First-principles data

| Compound | Symmetry | Theory | Result |
|---|---|---|---|
| CsNbBr₆ | C2/c | r²SCAN+rVV10 shifted to the HSE06 gap | n(589 nm) nearly ⊥ ab 2.56; refractive index along the b axis at 589 nm 2.67; n (λ = 589 nm, E at 6° to a) 2.73 |
| C12H13N3O2S | P-1 | r²SCAN | r²SCAN bandgap excluding SOC 3.07 eV |
| TiCrNi₆ | P6̄m2 | r²SCAN | Cr quadrupolar coupling constant CQ (absolute value) 1.38 MHz; position of the highest-frequency peak in the chromium NQR spectrum 0.691 MHz |
| C₁₂H₁₁N₃ | P2₁ | r²SCAN+rVV10 | conduction-band effective mass 17.00 m₀ |
| SrRhPtGe2 | I-4m2 | r²SCAN | worst-axis resistivity scaling figure of merit ρ0 × λ 16.8 ×10⁻¹⁶ Ω m² |
| KSbO₃ | Fd3̄m | r²SCAN shifted to the HSE06 gap | direct-transition absorption onset at α = 10 × 10⁴ cm⁻¹ 4.75 eV; direct optical absorption coefficient α at λ = 589 nm 0.00 per μm; theoretical maximum power conversion efficiency of a 0.5 μm thick solar cell from direct absorption 0.1 % |
| FeGeIrO₆ | P3̄1c | r²SCAN+U | logarithmic derivative of the magnetic moment with respect to volume 0.21; bulk modulus B 193 GPa |
| Ac₂Au₃Al₄Sn | P4̄m2 | r²SCAN | volume per atom 22 Å^3/atom |
| TiNi₆Zn | P4/mmm | r²SCAN | net magnetization 0.2 μ_B/atom |
| Y₂Ge₉ | Pmmn | r²SCAN | avg. Bader charge (Y) 1.67 e; avg. Bader charge (Ge) -0.37 e |
| LiNiOF2 | P21/c | r²SCAN+U | b-axis hole mass mh,b 3.2 m₀; mh* (3° from a) 7.3 m₀ |
| ScPd3Au3 | R-3 | r²SCAN | average Bader volume per Sc atom 10.1 Å³; average Bader volume per Pd atom 16.6 Å³; average Bader volume per Au atom 18.8 Å³ |